{"compound": "Sr2ZnPdO5", "space_group": "Cmc2_1", "system": "Pd antisite on the Zn site (Pd_Zn)", "method": "r2SCAN with HSE06 band edges", "transition level above valence band (+1/0) [eV]": 1.39, "transition level below conduction band (+1/0) [eV]": 0.53}
{"compound": "LuBiO3", "space_group": "C2/c", "system": "Sn on Bi's site", "method": "r2SCAN with HSE06 band edges", "transition level above valence band (+1/-1) [eV]": 2.38}
{"compound": "Ge4Te3Se", "space_group": "R3m", "system": "F dopant on a Te site (F_Te)", "method": "HSE06", "transition level above valence band (0/-1) [eV]": 0.00, "transition level below conduction band (0/-1) [eV]": 0.48}
{"compound": "Cu2CdSnSe2S2", "space_group": "Fmm2", "system": "N dopant on a Se site (N_Se)", "method": "DD-RSH-CAM", "transition level above valence band (0/-1) [eV]": 0.98, "transition level below conduction band (0/-1) [eV]": 0.15}